First-principles data

- Fe<sub>6</sub>Ni<sub>5</sub>Pt (No. 123): DFT-PBE cell volume per atom 11.8 Å^3/atom